Mg2CdZnS4 (space group I-42m), Ce on Cd's site
functional: r2SCAN with HSE06 band edges
remark: further charges may be stable
number of unpaired electrons in the +2 charge state: 0.00
number of unpaired electrons in the +1 charge state: 1
number of unpaired electrons in the 0 charge state: 2

bixbyite Y2O3 (space group No. 206), migration of the Al_Y–V_Y pair, triply negative
functional: hybrid DFT (HSE06)
barrier to long-range migration in three dimensions: 2.14 eV
highest TS energy among impurity hops: 1.67 eV

hexagonal WN (space group No. 187), Mo at infinite dilution
functional: DFT (r2SCAN)
remark: it replaces W
solution energy referenced to the solute chemical potential at saturation: -0.45 eV
volume change ΔV: -0.1 Å³ per solute atom

Ag3CrF7 (space group Cm)
functional: r2SCAN+U
magnetic moment: 0.18 μB per atom

Ag2Al2TeSe3 (space group No. 5), point defect Te_Se, Wyckoff 4c, x = 0.25, y = 0.27, z = 0.71, in the chemical potential limit that most favors the defect
functional: r2SCAN+rVV10 with HSE06 band edges
formation energy with the Fermi level at midgap: 0.01 eV

Mg4PdAu3(10-11) (space group No. 166), top layer a half layer of Au, then Mg, Au, Mg and Pd
functional: DFT (r2SCAN)
surface formation energy: 1.19 J/m2

Sr4Hf2.714Ti0.286O10 (space group No. 139), random solid solution
functional: hybrid DFT (HSE06)
calculated E_g (with SOC): 4.73 eV
calculated E_g (direct): 4.96 eV
calculated band-gap bowing: 4.10 eV

BaLa2ZnO5 (space group No. 140), point defect Zr_La, growth conditions most conducive to defect formation
functional: r2SCAN with HSE06 band edges
remark: further charges may be stable
E_form at the VBM (q = +1): -0.79 eV
E_form at the VBM (q = 0): 3.16 eV
E_form at the VBM (q = -1): 8.06 eV

ScNb2O6(100) (space group No. 14), top layer O, then Nb
functional: DFT (r2SCAN)
electron work function: 3.75 eV

LaMnSbO (space group P4/nmm), (101) surface, ending in La over MnO, from the bulk band edges
functional: hybrid DFT (HSE06)
electron affinity: 1.94 eV

MnCuSb(110) (space group No. 216), top layer a half layer of MnCuSb, then MnCuSb
functional: DFT (r2SCAN)
electron work function: 4.41 eV

Ba6SrZr(BO3)6 (space group No. 148), point defect V_Ba
functional: DD-RSH-CAM
remark: further charges may be stable
E(−1/0) - E_VBM: 2.35 eV
E_CBM - E(−1/0): 5.61 eV
E(−2/−1) - E_VBM: 2.72 eV
E_CBM - E(−2/−1): 5.24 eV

Ca0.875Y0.125VO3 (space group Pnma), random alloy
functional: hybrid DFT (HSE06)
calculated bandgap energy: 1.01 eV

okayamalite (Ca2SiB2O7), point defect La_Ca
functional: hybrid DFT (HSE06)
E(−1/+1) - E_VBM: 6.15 eV
E_CBM - E(−1/+1): 1.58 eV
E(−3/−1) - E_VBM: 6.86 eV
E_CBM - E(−3/−1): 0.86 eV

HgIn(01-12) (space group No. 166), top layer HgIn, then HgIn
functional: DFT (r2SCAN)
displacement of surface mercury atoms away from the middle of the slab: 0.09 Å
displacement of surface indium atoms away from the middle of the slab: -0.10 Å

Sn2SeI2 (space group No. 166)
functional: r2SCAN+rVV10
E_exf: 13.9 meV Å⁻²
exfoliation energy E_exf: 46 meV/atom
single-layer ionisation potential: 5.39 eV
electron affinity (EA) of a single layer: 4.21 eV